Simulation summary

We ran rSCAN on LiIrIn2 [Fm-3m] and found that its density of states within about 0.2 eV of the Fermi level is 0.348 states/eV per atom and its mean Fermi velocity is 9.399 10⁵ m/s.
We ran LDA on PbGe [P63mc] (-0.75% biaxial strain in the (11-20) plane) and found that its density of states within about 0.2 eV of the Fermi level is 0.103 states/eV per atom, its energy relative to the unstrained cell is 1.006 meV/atom and its mean in-plane stress, positive in tension is -0.760 GPa.
We ran PBEsol on an ultrathin sheet of Zr₂HfSnTe₈ (remark: doubtful) and found that its density of states within about 0.2 eV of the Fermi level is 0.311 states/eV per atom.
We ran AM05 on La₂FeScO₆ [P4/mmm, No. 123] (at 20 GPa) and found that its density of states within about 0.2 eV of the Fermi level is 0.317 states/eV per atom, its spin polarisation near the Fermi level is -77.45 % and its largest spin moment on one atom is 2.034 μB.
When D022-TiGa₃ (fixed TiAl₃ cell) is calculated with LDA, the density of states within about 0.2 eV of the Fermi level is 0.387 states/eV per atom and the mean Fermi velocity is 5.143 10⁵ m/s.
When Mo₂N [R3̄m, No. 166] (+1.12% shear, axes [0001] and [11̄00]) is calculated with PBE, the density of states within about 0.2 eV of the Fermi level is 0.558 states/eV per atom and the mean Fermi velocity is 4.205 10⁵ m/s.
When NbTe₂ [P6₃/mmc, No. 194] is calculated with PBE+D3(BJ), the density of states within about 0.2 eV of the Fermi level is 0.810 states/eV per atom, the Drude plasma energy (mean over directions) is 3.028 eV, the Drude plasma energy (in the basal plane) is 3.450 eV, the Drude plasma energy (along c) is 1.924 eV, the resistivity times mean free path, ρλ (mean over directions) is 17.93 10⁻¹⁶ Ω m² and the resistivity times mean free path, ρλ (in the basal plane) is 13.93 10⁻¹⁶ Ω m².
When AgGaSeTe [R3m, No. 160] is calculated with LDA, the density of states within about 0.2 eV of the Fermi level is 0.679 states/eV per atom and the mean Fermi velocity is 4.642 10⁵ m/s.
When NbTiSe₃Te [P3m1, No. 156] is calculated with LDA (VWN), the density of states within about 0.2 eV of the Fermi level is 0.801 states/eV per atom.
We ran PBE on Ag₂Cu₃NiSn₂ [Pm, No. 6] (under biaxial strain of -3% in the (100) plane) and found that its density of states within about 0.2 eV of the Fermi level is 0.354 states/eV per atom and its mean in-plane stress, positive in tension is -2.640 GPa.
When CaZrPd₄P₄ [C2/m, No. 12] (+1% (100) biaxial strain, out-of-plane dimension fixed) is calculated with PBE, the density of states within about 0.2 eV of the Fermi level is 0.353 states/eV per atom, the energy relative to the unstrained cell is 2.523 meV/atom and the mean in-plane stress, positive in tension is 2.501 GPa.
We ran LDA on MnFePtNi [P4mm, No. 99] (remark: not the ground state) and found that its density of states within about 0.2 eV of the Fermi level is 1.942 states/eV per atom, its mean Fermi velocity is 1.342 10⁵ m/s, its spin polarisation near the Fermi level is -2.78 % and its largest spin moment on one atom is 3.260 μB.
When TiNbAlC [P6̄m2, No. 187] (+3% strain along [0001], no Poisson relaxation) is calculated with r2SCAN, the density of states within about 0.2 eV of the Fermi level is 0.337 states/eV per atom.
We ran LDA on TaNbNi2Al4 [Cm] and found that its density of states within about 0.2 eV of the Fermi level is 0.748 states/eV per atom.
When Fe₂PtPd [Pmmm, No. 47] is calculated with PBE, the density of states within about 0.2 eV of the Fermi level is 0.629 states/eV per atom, the mean Fermi velocity is 4.528 10⁵ m/s, the spin polarisation near the Fermi level is -45.88 % and the largest spin moment on one atom is 2.859 μB.
We ran PBEsol on LuPtSn [P-62m] and found that its density of states within about 0.2 eV of the Fermi level is 0.334 states/eV per atom.
When PbBi [P6̄m2, No. 187] is calculated with TPSS, the density of states within about 0.2 eV of the Fermi level is 0.581 states/eV per atom and the mean Fermi velocity is 11.02 10⁵ m/s.
We ran PBEsol on Fe2CoPt3Ni2 [Pmm2] (+1.5% biaxial strain in the (001) plane) (remark: doubtful) and found that its density of states within about 0.2 eV of the Fermi level is 0.799 states/eV per atom, its spin polarisation near the Fermi level is -52.82 % and its energy relative to the unstrained cell is 5.823 meV/atom.
When Sn₄SiGe₃ [Pm, No. 6] is calculated with PBE, the density of states within about 0.2 eV of the Fermi level is 0.119 states/eV per atom.
When RbScCuN2 [P-4m2] is calculated with r2SCAN, the density of states within about 0.2 eV of the Fermi level is 0.175 states/eV per atom, the spin polarisation near the Fermi level is 34.74 % and the largest spin moment on one atom is 0.368 μB.
When B2 IrAl [Pm3̄m, No. 221] is calculated with WC (remark: doubtful), the density of states within about 0.2 eV of the Fermi level is 0.290 states/eV per atom.
When an ultrathin sheet of WMo₂ReS₈ (in-plane ε_xx = ε_yy = +2.4%) is calculated with RPBE, the density of states within about 0.2 eV of the Fermi level is 0.294 states/eV per atom.
We ran PBEsol on FePSe₃ [R3̄, No. 148] (remark: doubtful) and found that its density of states within about 0.2 eV of the Fermi level is 0.598 states/eV per atom.
We ran LDA on VNbCN [P3m1] and found that its density of states within about 0.2 eV of the Fermi level is 0.490 states/eV per atom and its mean Fermi velocity is 3.689 10⁵ m/s.